Within r2SCAN meta-GGA, O2Si [I-42d, tetragonal] is found to have an enthalpy of formation of -3.03 eV per atom. In the lab, O2Si (c II, P3121) shows a formation enthalpy of -910.7 kJ/mol (298.15 K, crystalline form stable below 848 K).

Within r²SCAN+rVV10, CdSb2 [I4122, tetragonal] is found to have an enthalpy of formation of -0.04 eV per atom.